Computed values

compound & space group & system & method & result & measured \\
\hline
Nb₂Si₃C₅ & No. 160 & - & DFT (PBEsol) & D(E) averaged from about 0.2 eV below to about 0.2 eV above EF 0.377 states/eV per atom & - \\
Zr₂Ti₂NbN₅ & No. 71 & - & vdW-DF-cx & D(E) averaged from about 0.2 eV below to about 0.2 eV above EF 0.406 states/eV per atom & - \\
Cu₂Sb₂Se₅ & - & two-dimensional (2D) nanosheet, under an in-plane biaxial strain of -1% & vdW-DF-cx & D(E) averaged from about 0.2 eV below to about 0.2 eV above EF 0.621 states/eV per atom & - \\
W & Im-3m & - & DFT (PBEsol) & D(E) averaged from about 0.2 eV below to about 0.2 eV above EF 0.460 states/eV per atom; mean Fermi velocity ⟨vF⟩ 8.226 10⁵ m/s; Voigt–Reuss–Hill shear modulus 158.5 GPa; Young's modulus (Voigt–Reuss–Hill average) 408.9 GPa; elastic stiffness coefficient c11 547.5 GPa; elastic stiffness coefficient c12 212.4 GPa & shear modulus 160.6 GPa (bcc), Young's modulus 400 GPa (wire), C11 502 GPa (single crystal, 298 K), C12 204.37 GPa (cubic, single crystal, 297 K) \\